DFT results

| compound | symmetry | functional | Poisson's ratio (Hill average) | longitudinal speed of sound in a polycrystal [km/s] | transverse speed of sound in a polycrystal [km/s] | elastic Debye temperature [K] |
|---|---|---|---|---|---|---|
| rock salt MgSe | No. 225 | DFT (PBEsol) | 0.222 | 5.407 | 3.234 | 391.0 |
| Co4NiPtAl6 | C2/m | r2SCAN meta-GGA | 0.257 | 6.548 | 3.744 | 540.2 |